{"formula": "CuGa₂SiN₄(112̄0)", "sg": "P6̄m2", "case": "4.8 Å film", "xc": "DFT (PBEsol)", "surface energy γ [J/m2]": 1.90}
{"formula": "SnPbSi₄Ge₆(010)", "sg": "Cm", "case": "6.1 Å film", "xc": "DFT (PBEsol)", "surface energy γ [J/m2]": 1.00}
{"formula": "tetragonal LaC₂(001)", "case": "16.3 Å film", "xc": "r2SCAN meta-GGA", "surface energy γ [J/m2]": 0.92}
{"formula": "hexagonal Lu₂O₃(101̄1)", "case": "8.1 Å film", "xc": "DFT-LDA", "remark": "doubtful: it includes the strain energy of another functional's geometry", "surface energy γ [J/m2]": 1.24}
{"formula": "Fe2PtCo", "sg": "Pmmm", "case": "(110) surface, 8.5 Å film", "xc": "DFT (PBEsol)", "surface energy γ [J/m2]": 2.18}
{"formula": "W₃Mo₂(010)", "sg": "Fmmm", "case": "9.0 Å film", "xc": "DFT (PBE)", "surface energy γ [J/m2]": 3.11}
{"formula": "MgZnO₂(112̄0)", "sg": "R3̄m", "case": "6.1 Å film", "xc": "DFT (PBE)", "surface energy γ [J/m2]": 1.64}
{"formula": "YSc4N5", "sg": "C2/m", "case": "(100) surface, 9.3 Å film", "xc": "DFT (PBEsol)", "surface energy γ [J/m2]": 3.05}
{"formula": "vacancy-ordered double perovskite Cs₂SnI₆(111)", "case": "13.3 Å film", "xc": "r2SCAN meta-GGA", "surface energy γ [J/m2]": 0.07}
{"formula": "Mn₂P(101̄0)", "sg": "P6̄2m", "case": "20.8 Å film", "xc": "r2SCAN meta-GGA", "remark": "doubtful: it includes the strain energy of another functional's geometry", "surface energy γ [J/m2]": 1.80}
{"formula": "omega-Ti(0001)", "case": "7.5 Å film", "observed": "Ti (phase not stated): mean surface energy = 1.7 J/m² (high temperature, printed temperature unit doubtful)", "xc": "DFT (PBE)", "remark": "doubtful: it includes the strain energy of another functional's geometry", "surface energy γ [J/m2]": 2.51}
{"formula": "zincblende ZnO(110)", "case": "11.3 Å film", "xc": "SevenNet-l3i5 (machine-learned potential)", "surface energy γ [J/m2]": 0.89}